## Co1 I4 K2 (P2₁/m)
r2SCAN results
atomic volume: 41.6 Å³/atom

## Ga1 O4 Ta1 (Pc)
r2SCAN+rVV10 results
atomic volume: 10.1 Å³/atom

## Hg1 P2 (P-3m1)
r2SCAN+D4 results
atomic volume: 23.1 Å³/atom

## Fe3 Ni3 O8 (C2/m)
r2SCAN results
atomic volume: 10.0 Å³/atom

## Hf5 Se12 Sn2 (C2/m)
r2SCAN+rVV10 results
atomic volume: 29.3 Å³/atom

## Na2FeSe2 (Ibam)
r2SCAN results
atomic volume: 23.0 Å³/atom

## Hf1 Pt3 (P6₃/mmc)
r2SCAN results
atomic volume: 16.1 Å³/atom

## Co3 Na1 Se6 (P-31m)
r2SCAN results
atomic volume: 21.7 Å³/atom